{"compound": "amorphous Ga-Zn oxide (Ga:Zn = 1:5)", "system": "O atom (neighbours Ga at 1.82 Å (which has 3 O), Ga at 1.86 Å (4 O), Zn at 1.96 Å (4 O); 3.21 Å from the defect) at an O vacancy holding one H (charge 0; as H on metal; the missing O was bonded to 1 Ga and 2 Zn; nearest metals Zn at 1.8 Å, Zn at 2.1 Å, Zn at 2.7 Å, Ga at 2.7 Å and Zn at 2.8 Å)", "method": "HSE06 on r2SCAN geometries", "remark": "a learned potential made the glass; this form is never the stable one in HSE06", "integrated s spin density within the atom's PAW sphere [electrons]": 0.007, "p-orbital spin population in the atom's PAW sphere [electrons]": 0.072}
{"compound": "a bilayer of boron phosphide on WSSe (S-W-Se from the bottom) midway between AbA Ba and AbA Cb stacking", "system": "sites lettered from the bottom, anions in capitals, strained to a common lattice", "method": "HSE06-D3(BJ) on r2SCAN+rVV10 geometries", "remark": "not checked against measurements", "electrostatic potential step Δφ across the slab (vacuum above minus below) [mV]": 827.9}
{"compound": "θ-Al₂O₃", "system": "Ga atom occupying an Al lattice site neighboring a F atom occupying an O lattice site, charge 0, spin 1/2, on the Al site with 4 O at a mean 1.77 Å and the O site with 3 Al at a mean 1.83 Å, about Cs symmetry, nucleus: O with 2 Al at 1.74 to 1.82 Å and 1 Ga at 1.87 Å, 1.87 Å from the atom with the most spin, mean of 2 alike", "method": "PBEsol on HSE06 geometries", "remark": "this charge is never the stable one", "¹⁷O Fermi contact term [MHz]": -103, "A_dip(¹⁷O) (A∥ = A_iso + 2A_dip) [MHz]": -10.7, "¹⁷O nuclear quadrupole coupling e²Qq/h [MHz]": 4.35, "net unpaired spin inside the atomic Voronoi polyhedron [electrons]": 0.074}
{"compound": "substitutional Y_Hf defect at the (010) 180° domain wall of Pca2_1 Hf₀.₅Zr₀.₅O₂", "system": "tetragonal pattern kept, polar layers in register, cations ordered in planes alternating along c, -1% biaxial strain across the polar axis, charge -1, defect at (0, 0, 0) of the non-polar parent cell, one defect per 53 Å² of wall, wall moving with O staying in its cation tetrahedron", "method": "HSE06 on r2SCAN+rVV10 geometries", "remark": "not checked against measurements; the wall slides freely from some places; uncorrected for its images' field, which can attract the wall", "overall energy barrier for the domain wall to pass the defect, easier direction [eV]": 0.325, "overall energy barrier for the domain wall to pass the defect, harder direction [eV]": 0.462}
{"compound": "N₂O adsorbed on the clean Ni(111) surface", "system": "1.20 intact molecules per nm²", "method": "r2SCAN+rVV10", "remark": "at best metastable, as a reacted form is lower in r2SCAN+rVV10", "net Bader charge of the adsorbate [e]": -1.15, "Φ(with adsorbate) − Φ(without adsorbate) [eV]": 0.51, "absolute net spin population of the adsorbate from Hirshfeld analysis [Bohr magnetons]": 0.09}
{"compound": "a-In–Ga–Zn–O with cation ratio In:Ga:Zn = 1:2:1", "system": "O atom (bonded to 1 In, 2 Ga and 1 Zn; 3.21 Å from the defect) at an O vacancy (charge 0; the missing O was bonded to 1 In and 2 Ga; nearest metals Ga at 1.6 Å, Ga at 1.6 Å, In at 2.9 Å, Ga at 3.1 Å and Zn at 3.1 Å)", "method": "LAK on r2SCAN geometries", "remark": "such values missed their lab check; a learned potential made the glass", "¹⁷O C_Q [MHz]": 1.34}
{"compound": "CH₃CH₂CH₂CH₂* scission to CH₃CH₂CH₂CH* + H* on Si-terminated ZrSi₂ (021) (axis convention c < a < b)", "method": "r2SCAN+rVV10//rev-vdW-DF2", "remark": "the same calculation in rev-vdW-DF2 missed its lab check", "Ea from the adsorbed reactant [eV]": 1.15}
{"compound": "gaseous W(CO)5(NH3)", "system": "name: amminepentacarbonyltungsten", "method": "ωB97M-V//ωB97X-D3(BJ)", "remark": "not checked against measurements", "adiabatic EA (anion relaxes to weakly associated fragments) [eV]": 0.85, "anion vertical detachment energy (anion consists of loosely bound fragments) [eV]": 2.28}
{"compound": "the gas-phase ligand exchange Ti(CH3)3I + Al(CH3)3 → Ti(CH3)4 + Al(CH3)2I", "method": "collision-limit rate theory on PW6B95-D3(BJ)//ωB97X-D3(BJ)", "remark": "not checked against measurements; no saddle was found, and the real rate may be far lower", "upper bound on log10 k_HPL at 100 °C (k in cm³/molecule/s)": -13.8, "upper bound on log10 k_HPL at 200 °C (k in cm³/molecule/s)": -12.8, "upper bound on log10 k_HPL at 300 °C (k in cm³/molecule/s)": -12.1, "upper bound on log10 k_HPL at 400 °C (k in cm³/molecule/s)": -11.7}
{"compound": "amorphous InGaZnO₄", "system": "In atom (neighbours O at 2.06, 2.08, 2.11, 2.18 and 2.18 Å; nearest metal Zn at 3.24 Å; 2.16 Å from the defect) at an O vacancy (charge +2; the missing O was bonded to 2 In and 2 Ga; nearest metals In at 2.2 Å, Ga at 2.3 Å, Ga at 2.4 Å, In at 2.7 Å and Ga at 3.3 Å)", "method": "DFT-r2SCAN", "remark": "not checked against measurements; a learned potential made the glass; without the cell's charged background, about 0.2 eV higher per unit of positive charge; with the core hole its sign may differ", "initial-state In 1s binding energy relative to the average for indium in the defect-free film [eV]": 0.31, "initial-state chemical shift of the In 1s XPS binding energy from the same atom's defect-free value [eV]": 0.60}
{"compound": "gaseous AsS2", "system": "name: arsenic disulfide", "method": "G0W0@ωB97X-D3(BJ)//ωB97X-D3(BJ)", "remark": "not checked against measurements", "negative of the energy of occupied level 1 relative to vacuum, counted from the highest, degenerate levels grouped [eV]": 9.5, "negative of the energy of occupied level 2 relative to vacuum, counted from the highest, degenerate levels grouped [eV]": 10.0, "negative of the energy of occupied level 3 relative to vacuum, counted from the highest, degenerate levels grouped [eV]": 10.1, "negative of the energy of occupied level 4 relative to vacuum, counted from the highest, degenerate levels grouped [eV]": 11.8, "negative of the energy of occupied level 5 relative to vacuum, counted from the highest, degenerate levels grouped [eV]": 12.3, "negative of the energy of occupied level 6 relative to vacuum, counted from the highest, degenerate levels grouped [eV]": 12.8}
{"compound": "cubic BN (F-43m) containing 5.3×10²¹ cm⁻³ substitutional Be on B sites (6.25% site fraction)", "system": "periodic charge-neutral doping, pristine r2SCAN lattice constants, SOC not included", "method": "HSE06 on r2SCAN geometries", "remark": "not checked against measurements", "valence band maximum relative to the Fermi level in the undoped crystal with the same hole density and a uniform neutralising background [eV]": 0.564}
{"compound": "amorphous oxide of In and Zn in the atomic ratio 1:5", "system": "In atom (with a share of the trapped electrons; neighbours O at 2.06, 2.15 and 2.33 Å; nearest metal Zn at 2.61 Å; 5.18 Å from the defect) at interstitial H (charge -1; as a hydroxyl; nearest metals Zn at 2.3 Å, Zn at 2.3 Å, Zn at 2.5 Å, Zn at 2.5 Å and In at 2.6 Å)", "method": "DFT-r2SCAN", "remark": "such values missed their lab check, which had only other elements; a learned potential made the glass; it may ionize in a larger cell; metals trap two of the electrons, and in HSE06 such forms are almost never as stable as charge +1", "QCC C_Q for In-115 [MHz]": -374, "asymmetry parameter of the nuclear quadrupole interaction": 0.58}
{"compound": "the aqueous equilibrium [Ce(H2O)8]³⁺ + P2O7⁴⁻ ⇌ [Ce(P2O7)(H2O)6]⁻ + 2 H2O", "system": "ligand, in any protonation state: pyrophosphate", "method": "LC-ωPBE-D3(BJ)/SMD//B3LYP-D4 with no outer waters", "remark": "the same calculation in ωB97M-V/SMD missed its lab check; the method's mean absolute error on like measurements is 10.4 log units", "log10 K_assoc at T = 25 °C": 30.9}
{"compound": "N on Si's site near the interface of SiO2 on Si(001)", "system": "8.9 Å into the Si from interface 1, at a site bonded to 4 Si", "method": "TASK", "remark": "one site in one model; the same calculation in HSE06 missed its lab check", "effective correlation energy U for defect charge q = 0 [eV]": 0.71}
{"compound": "splitting of surface-bound MoI₄ into adsorbed MoI₃ and one iodine adatom on the silicon-terminated (112) face of tetragonal MoSi₂ precovered with 7.3 hydrogen atoms per square nanometer", "system": "supercell area of 1.24 nm²", "method": "r2SCAN+rVV10//rev-vdW-DF2", "remark": "the same calculation in rev-vdW-DF2 missed its lab check on clean surfaces' barriers; the surface itself rearranges; the layer rearranges into a higher form than its reference, and a lower one may exist", "transition-state energy referenced to the vapor-phase reactant [eV]": -1.79}
{"compound": "a-In–Ga–Zn–O with cation ratio In:Ga:Zn = 1:1:2", "system": "Zn atom (bonded to 4 O; 3.57 Å from the defect) at an O vacancy holding one H (charge -1; as H on metal; the missing O was bonded to 1 In, 1 Ga and 2 Zn; nearest metals In at 2.0 Å, Zn at 2.0 Å, Zn at 2.1 Å, Ga at 2.2 Å and Zn at 3.4 Å)", "method": "LAK on r2SCAN geometries", "remark": "such values missed their lab check; a learned potential made the glass; metals trap two of the electrons, and in HSE06 such forms are almost never as stable as charge +1", "electric quadrupole interaction constant C_Q(⁶⁷Zn) [MHz]": -20.0}
{"compound": "a-In–Ga–Zn–O with cation ratio In:Ga:Zn = 2:1:3", "system": "O atom (bonded to 2 In and 2 Zn; 3.22 Å from the defect) at an O vacancy holding one H (charge -1; as H on metal; the missing O was bonded to 1 Ga and 3 Zn; nearest metals Ga at 1.8 Å, Zn at 1.9 Å, Zn at 2.5 Å, Zn at 2.9 Å and Zn at 3.3 Å)", "method": "DFT-r2SCAN", "remark": "not checked against measurements; a learned potential made the glass; it may ionize in a larger cell; metals trap two of the electrons, and in HSE06 such forms are almost never as stable as charge +1; without the cell's charged background, about 0.2 eV higher per unit of positive charge; with the core hole its sign may differ", "initial-state O 1s binding energy relative to the average for oxygen in the defect-free film [eV]": -0.34, "initial-state chemical shift of the O 1s XPS binding energy from the same atom's defect-free value [eV]": 0.00}
{"compound": "HF₂⁻-mediated Ge–O cleavage of Ge(OH)F₂-OSiH₃, a cluster model of oxidized SiGe, in aqueous solution", "system": "with 3 extra explicit water molecules and 1 M etchant, via an associative route", "method": "ωB97M-V/SMD//B3LYP-D4", "remark": "this method missed its lab check", "Gibbs free energy of activation ΔG‡ at 25 °C for the greatest climb from the reactants or any previously reached minimum (whether or not on the path) [kJ/mol]": 45.6, "common logarithm of the transition-state theory (TST) rate per bond per second in 1 molar etchant at 25 °C": 4.8}
{"compound": "N on O's site near the interface of amorphous HfO2 on amorphous InGaZn4O7", "system": "4.0 Å into the amorphous InGaZn4O7 from interface 2, at a site bonded to 1 Ga + 2 Zn, Fermi level at the VBM of amorphous InGaZn4O7, against N2 molecules and O2 molecules", "method": "HISS", "remark": "one site in one model; not converged with the cell's size; not checked against measurements", "formation energy of the defect with charge q = +2 [eV]": -0.39, "formation energy of the defect with charge q = -1 [eV]": 7.32}
{"compound": "phosphosilicate glass with one P to eight Si (modelled as Si32P4O74)", "system": "reaction P=O + H2 → P(H)-OH of one molecule with one P=O bond, at one 1.45 Å bond picked for a low product, with the attacked P bonded to 4 O, and the double bond's O to 1 P", "method": "transition-state theory on r2SCAN+rVV10", "remark": "not checked against measurements; the glass is a bond-switching model; other bonds change too; may be several orders of magnitude too high; the highest of 2 saddles; rough, as the saddle's unstable mode wasn't resolved; a higher saddle may lie on the way; no tunnelling or back reaction", "log₁₀ k (k in s⁻¹, from the reactant complex, 25 °C)": -21.9, "log10(r/s⁻¹) for the per-bond rate r at 25 °C and an equilibrium gas pressure of 1 bar": -25.7}
{"compound": "Sn–O bond cleavage in Sn(OH)₃-OSn(OH)₃ (a cluster model of SnO₂) by OH⁻ in aqueous solution", "system": "extra explicit H2O: 3, etchant: 1 mol/L, reaction type: hydrolysis", "method": "ωB97M-V/C-PCM//B3LYP-D4", "remark": "this method missed its lab check; the metal has fewer neighbors than in many solids, so may react far more easily than its film; the metal may hold too few waters; ωB97M-V's barriers on metals are below measured ones; forms with a further bridge, which can be much lower, were left out", "overall free-energy barrier ΔG‡ (25 °C, largest climb from the reactants or any earlier minimum) [kJ/mol]": 46.9, "common logarithm of the transition-state theory (TST) rate per bond per second in 1 molar etchant at 25 °C": 4.6}
{"compound": "interstitial O atom near the interface of Al₂O₃ with GaN(0001)", "system": "5.4 Å into the GaN from interface 2, the N face, (000-1), of GaN against Al2O3, bonded to 4 Ga at charge +2, bonded to 2 Ga + 1 N at charge 0, Fermi level at the VBM of GaN, against O2 molecules", "method": "DFT-r2SCAN", "remark": "one site in one model; includes a wider rearrangement of the stack; the defect moves or rebonds away from this site; not checked against measurements", "formation energy of the defect with charge q = +2 [eV]": -0.29, "formation energy of the defect with charge q = +1 [eV]": 0.58}
{"compound": "Zn on Pd's site in amorphous Pd80Si20", "system": "mean over sites", "method": "DFT-r2SCAN", "remark": "not checked against measurements; a learned potential made the glass; some hops end in hardly any well; only 2 sites gave a value; sites were chosen for an easy hop of the host's atom", "activation barrier for a jump into an adjacent vacant Pd site [eV]": 0.16}